DFT results

formula	space group	system	functional	remark	mean electron effective mass [electron masses]
OsTlBr<sub>6</sub>	R-3m, No. 166	uniaxial [11-20] strain of -0.75%	DFT-r2SCAN	doubtful	2.07
In<sub>3</sub>GaSe<sub>3</sub>S	Cm, No. 8	(100)-plane biaxial strain: +1%	r2SCAN+D3(BJ)	-	0.13
K2Ge2Se5	P21/c	-	DFT-HSE06	-	0.39
CuAg2PCl6	R3	-	r2SCAN+D3(BJ)	doubtful	0.88
LaTlTe<sub>2</sub>	R-3m, No. 166	-	DFT-r2SCAN	-	0.78
Ba<sub>2</sub>CdSe<sub>2</sub>F<sub>2</sub>	P-4m2, No. 115	+2.4% shear deformation between [100] and [001]	DFT-PBEsol	-	0.29
Rb2CsNbO4	Ama2	-	vdW-DF2	-	0.55
ordered Bi<sub>2</sub>S<sub>0.5</sub>Te<sub>2.5</sub>	Cm, No. 8	+1.5% shear deformation between [010] and [001]	rev-vdW-DF2	-	0.14
C<sub>8</sub>H<sub>6</sub>Se<sub>2</sub>	P2<sub>1</sub>/c, No. 14	-	DFT (LDA)	doubtful	2.10
Pb3Be2S5	C2/m	-	N12	-	0.28
rhombohedral Ba<sub>2</sub>BiTaO<sub>6</sub>	-	+3.6% shear deformation between [1-100] and [0001]	DFT-PBEsol	-	0.47
Mg7Se6Te	R3m	-	DFT-r2SCAN	-	0.22
Mg2GeO4	Cmc21	on the lattice of Mg2SiO4	DFT-r2SCAN	-	0.39
Cu<sub>2</sub>CdSiS<sub>3</sub>Te	Cm, No. 8	-	DFT-r2SCAN	-	0.20
Ti4N2O5	I4cm	-	DFT-PBEsol	-	1.00
TiSHCl	R3m, No. 160	(0001) in-plane biaxial strain of +1.6%, no out-of-plane cell relaxation	rVV10	-	2.07
NbSBr<sub>2</sub>	C2, No. 5	-	rev-vdW-DF2	-	1.66
CsRbAg<sub>6</sub>Te<sub>4</sub>	C2/m, No. 12	uniaxial [001] strain of +0.8%	DFT-HSE06	-	0.77
cubic cesium lead tribromide	Pm-3m, No. 221	uniaxial [110] strain of -0.5%	DFT-r2SCAN	-	0.23
LaSF	P4/nmm	-	DFT-PBEsol	-	0.44
Tl<sub>2</sub>MgFCl<sub>3</sub>	Immm, No. 71	-	DFT-r2SCAN	-	0.38
ordered In<sub>0.4</sub>Ga<sub>0.6</sub>P	Cm, No. 8	-	DFT-r2SCAN	-	0.11
ordered Ge<sub>0.2</sub>Si<sub>0.8</sub>C	P3m1, No. 156	-	HLE17	-	0.40
Pb5Se2I6	C2/m	-	rev-vdW-DF2	-	0.46
CaLiP	P63/mmc	-	PBEsol+SOC	-	0.49
Mg3Be4S3Te4	R3m	-	DFT-PBEsol	doubtful	0.40
Tl<sub>3</sub>ClBr<sub>2</sub>	P-3m1, No. 164	-	DFT-PBEsol	doubtful	0.30
C<sub>8</sub>H<sub>18</sub>P<sub>2</sub>O<sub>4</sub>	C2/m, No. 12	-	r2SCAN+D3(BJ)	-	2.57
magnesium tin nitride	R-3m, No. 166	-	DFT (LDA)	-	0.18
C<sub>9</sub>H<sub>6</sub>FNO<sub>3</sub>Te	P-1, No. 2	-	HSE06+D3	doubtful: two programs disagree under rVV10	3.10
BaZrS<sub>4</sub>	C2/c, No. 15	-	DFT-PBEsol	-	1.84
CaIn<sub>2</sub>BaCl<sub>6</sub>	R3, No. 146	-	DFT-r2SCAN	-	0.91